Simulation summary

| crystal | space group | system | theory | remark | result | experiment |
|---|---|---|---|---|---|---|
| monoclinic Se2Te2TiZr | Pm | isolated sheet, 3 layers thick | PBE+D3(BJ) | doubtful | work function Φ 5.03 eV | - |
| AuIn2 | - | (111)-cut slab, thickness ≈ 11 Å, Sn substituted for the outermost In | GGA-PBE | - | work function Φ 4.11 eV | - |
| Pb2ZrTiO6 | I4mm | - | r²SCAN | - | volume 13.6 Å3/atom | - |
| rhombohedral Li4SSe | R-3m | - | PBE+D4 | - | bulk modulus B0 38 GPa | - |
| triclinic Cd6Se5Te | P1 | neutral V(Cd) center (site 6 of 6), 24-atom cell, μi = μi(pure element) | MACE-MPA-0 (machine-learned potential) | - | E_f 2.13 eV | - |
| rock-salt silver monochloride | Fm-3m | (001) facet, 14.0 Å thick | PBE0@PBE | - | calculated band-gap energy 3.26 eV | bulk AgCl (face-centred cubic, Fm-3m): band gap = 3.3 eV |
| SrNbO3 | C2/m | P substituting for O (4-fold site), 1 in 18 | LDA | - | substitutional energy 6.11 eV | - |
| ZrTe2 | - | sheet | RPBE | - | work function Φ 4.82 eV | - |